Calculated properties

crystal & symmetry & case & functional & remark & result \\
\hline
SiF$_3$⁺ + tBu + 2 e⁻ dissociative-ionization channel of e⁻ + Si(tBu)F$_3$ in the gas phase & - & - & CCSD(T)//ωB97X-D3(BJ) & not checked against measurements & thermochemical threshold energy at 0 K 13.06 eV \\
ordered Hf$_{0.5}$Zr$_{0.5}$O$_2$ & Pc, monoclinic & tantalum-hydrogen pair (Ta$_\text{Hf}$–H$_\text{i}$), polar orthorhombic phase, Hf and Zr in alternate (001) planes, charge +1, spin 1/2, about C1 symmetry, nucleus: Ta with 7 O at 2.01 to 2.31 Å, part of the defect and with the most spin & HSE06 & transition-metal guests' couplings missed their lab check; this charge is never the stable one; the orbital term is left out, and may be large; the isotropic part lacks core polarization; in a test radical the isotropic part was over 25% off the all-electron value & axial ¹⁸¹Ta hyperfine coupling b (A∥ = a + 2b) -72.8 MHz \\
zinc-blende ZnS & F-43m & vacancy of S, charge +2, atom: S with 4 Zn at 2.25 to 2.38 Å, 3.8 Å from the defect & HSE06 ΔSCF on r²SCAN geometries & such values missed their lab check, which had only other elements & core-level S 2p binding-energy shift (relative to the perfect crystal) 0.90 eV \\
rutile magnesium fluoride & - & interstitial tungsten atom (W$_\text{i}$) & r²SCAN with HSE06 band edges & a lower state may be missing; spin-orbit coupling matters here, and is left out; less sure for a partly filled d or f shell; an unsure finite-size correction; the carriers may be the host's own; a charge may not be stable; the host's gap may be too narrow & transition level above valence band (+5/+4) 1.31 eV; transition level below conduction band (+5/+4) 8.16 eV \\
quartz (silica) & P3$_2$21, trigonal & zirconium-oxygen pair (Zr$_\text{Si}$–O$_\text{i}$), net spin 0 μB at charge 0 and 1 μB at charge -1 & HISS & a lower electronic state was found; one vibration describes it poorly; such values missed their lab check & Huang Rhys factor (charge 0, from the geometry of charge -1) 86; effective phonon energy (charge 0, along the 0/-1 configuration coordinate) 36 meV; Huang Rhys factor (charge -1, from the geometry of charge 0) 110; effective phonon energy (charge -1, along the 0/-1 configuration coordinate) 47 meV; emission width at 0 K (hole capture at charge -1) 0.72 eV \\
Ti substituting for Sc at the coincidence interface of Al3Sc(111) with Ti(0001) & - & one solute atom per 0.87 nm², matched at 1:4 surface cells, rotated by 0°, Ti strained by -1.6% and -1.6% & PBEsol & the same calculation in r2SCAN missed its lab check; an idealized interface, with no sites tried inside the Ti; the conductor would break within itself first & Rice-Wang change in the work of separation per solute atom (negative if embrittling) (solute on the Al3Sc fracture surface) 0.09 eV \\
solid Ga(C8H7F3NO2)3 (C8H7F3NO2 has SMILES Cc1nc(C=C([O-])C(F)(F)F)oc1C) & - & molecular crystal, space group Pbca, 8 formula units per primitive cell, hypothetical packing copied from the Al analogue & r²SCAN+rVV10//rev-vdW-DF2 & the same calculation in rev-vdW-DF2 missed its lab check on differences between like compounds & static sublimation energy (no vibrations) 177.4 kJ/mol; sublimation enthalpy at 298 K (estimated as the static energy minus 2RT) 172.5 kJ/mol \\
polar orthorhombic (Pca21) ZrO2 with Al on 6.25% of the cation sites and Cl on 3.12% of the anion sites & - & stress-free, one quasi-random Zr30Al2O62Cl2 cell, single domain, axis 1 the long one and 3 along the polarization as counted from fluorite & HSE06 & not checked against measurements & elastic constant C11 232 GPa; elastic constant C22 369 GPa; elastic constant C33 368 GPa; elastic constant C23 119 GPa; elastic constant C13 52 GPa; elastic constant C12 91 GPa \\
cubic Y2O3 & Ia-3 & Zn on Y's site, on the Y site with 6 O neighbours at a mean 2.28 Å, net spin 0 μB at charge -1 and 1 μB at charge -2 & r2SCAN & it has rearranged away from the named sites; one charge is never the lowest (negative U); one charge would lose its carrier to a band; the host also self-traps holes; such energies were too low in their lab check & vertical emission energy if radiative (hole capture at charge -2) 3.07 eV \\
the reaction SiF3N(CH3)2* → N(CH3)2* + SiF3* on Ni/Si-terminated NiSi(010) (axes b < a < c) & - & - & RPBE//rev-vdW-DF2 & the reactant is unbound in this method, so this means little & activation barrier from the adsorbed reactant 0.34 eV \\
Ni at the Σ3 (112)[1-10] symmetric tilt grain boundary in fcc Rh & - & 1.41 solute atoms per nm² & r2SCAN & this method missed its lab check & segregation energy from its most stable site in bulk Rh (negative if bound) (most stable site) -0.13 eV \\
cubic gallium arsenide & - & gold atom occupying a gallium lattice site (Au$_\text{Ga}$), neutral, 2 unpaired electrons & HSE06 (partly with r²SCAN force constants) + T-matrix & not checked against measurements; leaves out scattering by the defect's spin or reorientation; rough, as its electronic state depends on the k-points & lowest resonant phonon-scattering frequency (sharp or broad, from the scattering phase shifts) 1.2 THz \\
SiO$_2$ on a 4H-SiC(11-20) substrate & - & Si atom (bonded to 2 O at 1.62 to 1.63 Å and 2 C at 1.79 to 1.89 Å; 2.4 Å from the defect's centre; 0.1 Å into the amorphous SiO2 from the interface) at N on C's site with added H (charge 0; 2.1 Å into the 4H-SiC from the interface) in a stack & r²SCAN ΔSCF on HSE06 geometries & atoms' shifts narrowly missed their lab check; one small model of the interface; the frozen core made Si's shifts 12% too large in test molecules & core-level Si 2p binding-energy shift (relative to the same atom without the defect) 0.45 eV \\
Si dangling bond back-bonded to one Ge, one O and one Si near the interface of HfO$_2$/SiO$_2$ on Si$_{0.75}$Ge$_{0.25}$(001) pseudomorphically strained to Si & - & 0.6 Å into the Si0.75Ge0.25 from interface 1, the upper (001) face of Si0.75Ge0.25 against SiO2, total charge 0, reaction: Si• + H2O → Si-OH + H & HSE06 & one path at one site in one model; the released atom ends up bonded, not free; an end point may not be fully relaxed; the path dips below its start; the path dips below its end; the products have a lower arrangement; not checked against measurements & reaction energy (final less initial state) -0.16 eV \\
rhombohedral lanthanum aluminate & - & germanium atom occupying a lanthanum lattice site (Ge$_\text{La}$) & r²SCAN with HSE06 band edges & this method missed its lab check on levels & zero phonon line (electron capture at charge +1) 3.13 eV; relaxation energy (electron capture at charge +1) 1.61 eV; mean phonon energy (electron capture at charge +1) 62 meV; lower bound on the Huang Rhys factor (electron capture at charge +1) 26.0; classical barrier to nonradiative capture (electron capture at charge +1) 0.36 eV; emission width at 300 K (electron capture at charge +1) 0.81 eV \\
Al(N(CH$_3$)$_2$)3Cl/Al-terminated D0₂₃-ZrAl$_3$(110) & - & - & RPBE//rev-vdW-DF2 & the same calculation in rev-vdW-DF2 missed its lab check & formation energy (against Al(s), CH4(g), NH3(g), HCl(g) and H2(g)) 4.39 eV \\
breaking of the Ge-O bond in a cluster model of GeO$_2$, Ge(OH)$_3$-OGe(OH)$_3$, on reaction with HF$_2$⁻ in the aqueous phase & - & no further explicit waters, etchant at 1 mol/L, associative path & r²SCAN-D4/SMD//B3LYP-D4 & this method missed its lab check; with so few waters the separated reactants lie too high, so the etchant seems too reactive & Gibbs energy of the reactant complex relative to the separated reactants (25 °C) -29.2 kJ/mol; Gibbs energy of the first transition state relative to the separated reactants (Ge-F forms, 25 °C) -12.9 kJ/mol; Gibbs energy of the intermediate relative to the separated reactants (adduct, 25 °C) -24.5 kJ/mol; Gibbs energy of the product complex relative to the separated reactants (25 °C) -49.3 kJ/mol \\
SiCl$_4$ on Co/Si-terminated CoSi(100) in the presence of preadsorbed CO (3.4 × 10¹⁴ cm⁻²) & - & 1.17 nm² cell & rev-vdW-DF2 & this method missed its lab check on clean surfaces & adsorption energy (negative if bound) -0.82 eV; change in adsorption energy from the clean surface (positive if weaker) -0.19 eV \\
amorphous phase of In-Ga-Zn-O with 2:3:1 cation stoichiometry & - & O atom (bonded to 2 Ga; to 1 In and 2 Ga without the defect; 3.29 Å from the defect) at an O vacancy (charge +2; the missing O was bonded to 1 In and 2 Ga; nearest metals Ga at 2.2 Å, In at 2.2 Å, Ga at 2.8 Å, Zn at 3.0 Å and In at 3.1 Å) & r2SCAN & not checked against measurements; a learned potential made the glass; without the cell's charged background, about 0.2 eV higher per unit of positive charge; with the core hole its sign may differ & initial-state O 1s binding-energy shift (relative to its element's mean in the defect-free film) -0.07 eV; initial-state O 1s binding-energy shift (relative to the same atom without the defect) -0.17 eV \\
Ir(CH$_2$CHCH$_2$)$_3$ on the (100) surface of iridium & - & - & detailed balance with unit sticking on optB88-vdW//rev-vdW-DF2 & the same calculation in rev-vdW-DF2 missed its lab check on binding energies & log10 of the desorption rate constant in s⁻¹ (200 °C) -1.1; log10 of the desorption rate constant in s⁻¹ (300 °C) 2.2; log10 of the desorption rate constant in s⁻¹ (400 °C) 4.5 \\
near-interfacial oxygen vacancy in the Al$_2$SiO$_5$/GaN(0001) system & - & 3.0 Å into the amorphous Al2SiO5 from interface 1, the Ga face, (0001), of GaN against Al2SiO5, total charge 0, reaction: the O vacancy + H2 → 2 H on its cations & r2SCAN & one path at one site in one model; may include a change elsewhere in the stack; not checked against measurements & energy of the initial state relative to the neutral site alone and H2 in the gas 0.42 eV; energy of the transition state relative to the neutral site alone and H2 in the gas 1.22 eV; energy of the final state relative to the neutral site alone and H2 in the gas -0.13 eV \\
cyclo[CH$_2$CH$_2$CH$_2$CH$_2$CH$_2$CH$_2$CHCH]* + * → cyclo[CH$_2$CH$_2$CH$_2$CHCH$_2$CH$_2$CHCH]* + H* on Al/Cu-terminated CuAl(001) of the η2 phase, Miller indices referred to axes with b < c < a & - & - & rev-vdW-DF2 & this method missed its lab check & activation barrier from the adsorbed reactant 2.15 eV; energy of the transition state relative to the gas-phase reactant 0.77 eV \\
Ga$_2$O$_3$ in the amorphous phase & - & Ga atom (neighbours O at 1.83, 1.84 and 1.87 Å; H at 1.53 Å; nearest metal Ga at 3.01 Å; 1.53 Å from the defect) at interstitial H (charge -1; as H on metal; nearest metals Ga at 1.5 Å, Ga at 2.6 Å, Ga at 2.6 Å, Ga at 2.7 Å and Ga at 3.4 Å) & LAK on r²SCAN geometries & such values missed their lab check; a learned potential made the glass; usually not the lowest form at this charge & quadrupole coupling C_Q of ⁷¹Ga -23.6 MHz; field-gradient asymmetry η 0.61 \\
wurtzite aluminum nitride & - & germanium-nitrogen pair (Ge$_\text{Al}$–N$_\text{i}$), charge +1, spin 1/2, about Cs symmetry, nucleus: N with 1 Ge at 1.84 Å and 3 Al at 1.89 to 1.94 Å, 2.82 Å from the atom with the most spin, mean of 2 alike & DD-PBE0 on HSE06 geometries & - & isotropic ¹⁴N hyperfine coupling a 2.75 MHz; axial ¹⁴N hyperfine coupling b (A∥ = a + 2b) 0.90 MHz; quadrupole coupling eQVzz/h of ¹⁴N 1.97 MHz; net spin on the atom (in its Voronoi cell) 0.014 electrons \\
interstitial H near the pseudomorphic Al$_{0.5}$Ga$_{0.5}$N/GaN(0001) interface & - & 2.7 Å into the GaN from interface 1, the Ga face, (0001), of GaN against Al0.5Ga0.5N, bonded to 1 N at charge +1, bonded to 3 Ga at charge -1 & HSE06 & one site in one model; this method missed its lab check & isotropic H-1 hyperfine coupling of the atom with the most spin (charge state 0) 1200.5 MHz \\
wurtzite gallium nitride & P6$_3$mc, hexagonal & boron-lithium pair (B$_\text{Ga}$–Li$_\text{Ga}$), net spin 1 μB at charge +1 and 0 μB at charge 0, in a metastable form at charge +1 & DD-r²SCAN & the same atoms are lower as another defect; such barriers missed their lab check, and real ones can be far lower & classical capture barrier from the configuration-coordinate curves (electron capture at charge +1) 1.53 eV \\
amorphous HfO$_2$ surface at a coverage of 6.7 F atoms per nm² & - & C atom (bonded to 3 H and C; 0.5 Å above the adsorbate-free surface's top heavy atom) of intact adsorbed AlEt3, coverage 0.84 per nm² & HSE06 ΔSCF on r²SCAN+rVV10 geometries & not checked against measurements; one small patch, and a learned potential made the glass; the surface is metastable, as it has a lower form & core-level C 1s binding-energy shift (relative to C bonded to 3 H and C in gaseous AlEt3) -0.95 eV \\
H transfer to the surface, Mo((CH$_3$)$_3$CN)2(N(CH$_3$)$_2$)2* → Mo(CH$_3$C(CH$_2$)(CH$_3$)N)((CH$_3$)$_3$CN)(N(CH$_3$)$_2$)2* + H*, on the (321) surface of molybdenum carrying 5.4 preadsorbed CO per nm² & - & 1.67 nm² cell & harmonic transition-state theory on r²SCAN+rVV10//rev-vdW-DF2 & the same calculation in rev-vdW-DF2 missed its lab check on clean surfaces' barriers; may be too fast, as any rise to the separated fragments isn't counted & log10 of the forward rate constant in s⁻¹ (200 °C) 7.3; log10 of the forward rate constant in s⁻¹ (300 °C) 8.3; log10 of the forward rate constant in s⁻¹ (400 °C) 9.1; log10 of the reaction probability per collision from the gas (300 °C, if the layer doesn't block it) 0.0 \\
NH$_2$/NH-terminated β-Si$_3$N$_4$(0001) (6.0 NH$_2$/nm², 6.0 NH/nm²) & - & etch step (*N)2(*NH)SiF + HF(g) + MeOH(g) → (*N)2SiF2···*NH2 + CH3OH(g) (HF adding across the Si-N back bond (to *NH), with MeOH as the proton's relay), 1.50 nm² cell & r²SCAN+rVV10 & - & change in the cell's outward dipole (after the step, with any gaseous product gone, from the surface before the step) -0.05 e Å \\
BaTiO$_3$ in the perovskite structure with 1 Sr and 1 Hf substituting for Ba and Ti, respectively, per 8 f.u. & - & one quasi-random cell, stress-free, space group R3m, pseudocubic axes a ≤ b ≤ c, single domain at 0 K and fixed strain & PBEsol & the same calculation in r2SCAN+rVV10 missed its lab check; the cell is polar, so this may be a frozen ferroelectric's response & permittivity between fields of ±1 MV/cm (along c) 51.6; polarization induced by 1 MV/cm (along c, in the stiffer sense) 3.78 μC/cm²; energy density stored at 1 MV/cm (along c, in the stiffer sense) 1.82 J/cm³; polarization induced by 1 MV/cm (along c, in the softer sense) 5.18 μC/cm²; energy density stored at 1 MV/cm (along c, in the softer sense) 2.82 J/cm³ \\
the gas-phase abstraction Pt(CH3)3Cp + NH2 → Pt(CH2)(CH3)2Cp + NH3 & - & - & transition-state theory with Eckart tunneling on ωB97M-V//ωB97X-D3(BJ) & not checked against measurements & log10 of the reaction probability per collision (100 °C, high-pressure limit) -7.2; log10 of the reaction probability per collision (200 °C, high-pressure limit) -6.7; log10 of the reaction probability per collision (300 °C, high-pressure limit) -6.3; log10 of the reaction probability per collision (400 °C, high-pressure limit) -6.0 \\
clean Si(100) (p(2×2), buckled dimers) & - & one impact of a neutral 25 eV C atom, incident along the normal, aimed at a point 0.1 Å from the highest Si atom, on a line that passes 0.10 Å from Si at the top and 1.82 Å from Si 1.4 Å below the top, slab at 0 K & r²SCAN molecular dynamics & one trajectory, not a mean & greatest depth of the C (below the host's highest atom, negative above it) -0.99 Å; closest approach of the projectile to any Si atom 1.09 Å; greatest recoil energy of any of the slab's Si atoms 21.44 eV \\